{"formula": "InGa5AsSb5", "sg": "#8", "xc": "LAK", "remark": "doubtful: it includes the strain energy of another functional's geometry", "mixing energy relative to Ga6AsSb5 and In6AsSb5 in the Cm structure [meV/atom]": 11.26}
{"formula": "In5GaAsSb5", "sg": "Cm", "xc": "PBE", "mixing energy relative to Ga6AsSb5 and In6AsSb5 in the Cm structure [meV/atom]": 17.05}